Computed values

[PET-MAD-S 1.6 (machine-learned potential)] LaLi₃ (space group Fm-3m, #225): lowest q = 0 optical phonon frequency ν_opt (minus sign if imaginary) = 215.2 cm-1
[MACE-MPA-0 (machine-learned potential)] CrLiAsBr (space group P3m1, #156), on the lattice of LiCrAsI (remark: without LO-TO splitting): highest optical phonon frequency at Γ = 255 cm-1
[PBEsol] EuGeN₂ (space group P3m1, #156), +2.4% uniaxial strain along [1-100], other dimensions held: average nearest-neighbor distance = 1.995 angstrom, d_min(N–first shell) = 1.816 angstrom, maximum first-shell bond length around nitrogen = 2.138 angstrom
[PBEsol] AlSc₂N₃ (space group I-4m2, #119): average volume per atom = 12.9 A^3/atom
[PBEsol] TiNbN₂ (space group P4/mmm, #123), +1% biaxial strain in the (100) plane: c-axis length = 4.347 angstrom, density = 6.962 g/cm^3, average nearest-neighbor distance = 2.152 angstrom, d_min(N–first shell) = 2.152 angstrom, maximum first-shell bond length around nitrogen = 2.174 angstrom, lattice strain Δd/d_0 of the (100) planes = -0.677 %
[PBEsol] WMoIrCoCu4 (space group Amm2), +1% biaxial strain in the (001) plane: average volume per atom = 12.8 A^3/atom
[revPBE] Al₉ZnMnMo (space group P-6m2, #187): density of states within about 0.4 eV of the Fermi energy = 0.445 states/eV per atom, DOS spin polarization near E_F = -9.87 %, maximum spin magnetic moment on a single atom = 1.556 μB
[r2SCAN] samarium metal (Sm) (space group P6₃/mmc, #194) (remark: without LO-TO splitting): highest optical phonon frequency at Γ = 72 cm-1